Simulation summary

When the (010) surface of Ni2Zr2Ge3 (Cmcm) (8.5 Å film) is calculated with GGA-PBEsol, the work function is 4.33 eV.
We ran GGA-PBEsol on AuPd₁₄Mn (P4/mmm) and found that its density of states within about 0.4 eV of the Fermi level is 1.417 states/eV per atom, its spin polarisation near the Fermi level is 5.58 % and its largest spin moment on one atom is 3.977 μB.
We ran HSE on the (101) surface of HfGeO4 (I41/a) (4.4 Å film) and found that its computed band gap is 5.21 eV.
We ran GGA-PBEsol on a (101̄0) slab of AuPdSb₂ (about 15 Å thick) and found that its density of states within about 0.2 eV of the Fermi level is 0.461 states/eV per atom.
We ran r²SCAN on a neutral Y monovacancy (V_Y) in In₄YLa₃ (P4/mmm) (32-atom cell, from the pure elements) and found that its formation energy is 1.61 eV.
We ran HSE on CrTi₃Cu₂S₈ (R3̄m) (remark: not the ground state) and found that its density of states within about 0.4 eV of the Fermi level is 0.178 states/eV per atom and its largest spin moment on one atom is 2.918 μB.
We ran HSE on wurtzite-stannite CdCu₂GeS₄ and found that its computed widest gap near the Fermi level is 1.681 eV and its computed gap between filled and empty levels is 1.681 eV. In experiments on CdCu2GeS4 (Pmn21), the band gap is 2.05 eV (orthorhombic).
When Ti replacing Si (Ti_Si) (site 1 of 2) in 4H-SiC (2.78% Ti) is calculated with HSE, the lattice constant a is 3.082 Å, the lattice constant c is 10.07 Å, the mean distance from the doped site to its 4 nearest neighbours is 1.996 Å and the change in volume per atom is 0.707 %.
When Hf replacing Sc (Hf_Sc) in ScGe₂ (C2/c) (1 in 10) is calculated with r2SCAN+SOC, the density of states within about 0.4 eV of the Fermi level is 0.357 states/eV per atom.
When a neutral Nb-on-W antisite (next to 4 Nb and 4 W) in Nb3W4 (R-3m) (28-atom cell, W-rich) is calculated with r²SCAN, the formation energy is 0.29 eV.
We ran r²SCAN on Al replacing Sn (Al_Sn) (site 3 of 6) in Sn₆GeSi₅ (Pm) (1 in 12) and found that its substitution energy is 0.13 eV.
When Te replacing I (Te_I) in Mo₃S₃I (R3̄) (1 in 4) is calculated with r2SCAN+SOC, the density of states within about 0.4 eV of the Fermi level is 0.587 states/eV per atom.
We ran r²SCAN on the (100) surface of AgSbS (Pnma) (6.2 Å film) and found that its ionization energy is 4.93 eV.
When SnGe2C4Si (I-4) is calculated with r²SCAN, the volume is 12.4 Å³/atom.
When the (110) facet of Al₄Ni₂PtCo (P4mm) (10.2 Å film) is calculated with HSE, the computed band gap is 0.00 eV.
When the (10-10) surface of Fe2Co3Ge (P-3m1) (3.4 Å film) is calculated with PET-OMat-S (machine-learned potential), the surface energy is 2.35 J/m2.